DFT results

orthorhombic CoFeMo$_5$ [Amm2, no. 38] by r2SCAN => avg. distance from Mo to its 8 NNs 2.671 angstrom
monoclinic MoV$_9$W [Cm, no. 8] by r2SCAN => avg. distance from Mo to its 8 NNs 2.616 angstrom, avg. distance from W to its 8 NNs 2.621 angstrom
orthorhombic Mo$_2$TaW$_6$ [Imm2, no. 44] by r2SCAN => avg. distance from Mo to its 8 NNs 2.749 angstrom